DFT results

Crystal	Space group	Case	Method	Remark	Work function [eV]
monoclinic CuNi(001) slab	C2/m	4.2 Å film	r2SCAN meta-GGA	-	4.53
SrAu3	R-3m	(11-20) surface, 11.7 Å film	r2SCAN+SOC	-	4.10
orthorhombic InPt₅(010) slab	Cmmm	17.9 Å film	r2SCAN+D3(BJ)+SOC	-	5.54
tetragonal Co₂Rh(100) slab	P4/nmm	3.9 Å film	HSE06 hybrid DFT	doubtful	4.28
Ta5W4Mo	P4/mmm	(110) surface, 9.1 Å film	BEEF-vdW	-	4.92
hexagonal GaPd₂Sc(101̄0) slab	P6₃/mmc	7.4 Å film	r2SCAN meta-GGA	-	3.89
trigonal Cu₂YAs₂(112̄0) slab	P3̄m1	4.0 Å film	r2SCAN+SOC	-	4.43
PtCo₂	-	(001) surface slab, about 11 Å thick, with Rh for the outermost Co	mBEEF	-	5.27
monoclinic In₂Ag₃Ca₂(100) slab	C2/m	15.3 Å film	DFT (PBEsol)	-	3.37
VHf₂S₄Te₂	-	2D sheet	HISS	doubtful: this k-mesh is coarse for a metal	6.39
orthorhombic ZnHf₅(010) slab	Cmmm	12.9 Å film	EV93	-	3.45
orthorhombic CuV₉(010) slab	Cmmm	5.9 Å film	r2SCAN meta-GGA	-	4.71
tetragonal Co₂CaSiP(100) slab	I4mm	3.8 Å film	HSE06 hybrid DFT	-	4.02
Y4ScAu5	P4/mmm	(110) surface, 9.9 Å film	vdW-DF3-opt2	-	3.67
Au3Ag4Sn2	C2/m	(001) surface, 16.7 Å film	DFT (PBEsol)	-	4.70
tetragonal Ni₄Ir(100) slab	I4/m	8.4 Å film	optPBE-vdW	-	5.09